With LDA, we obtain for tetragonal LaY3Sc4Sb4 in I4mm (remark: doubtful: it includes the strain energy of another functional's geometry) an energy of mixing from YScSb and LaScSb in the P4/nmm structure of 17.05 meV/atom.